Simulation summary

Formula, Symmetry, Case, Functional, DOS near EF (about ±0.4 eV) [states/eV per atom]
W2VSnSe8, No. 156, using the W2VSnS8 cell parameters, r2SCAN+rVV10, 0.398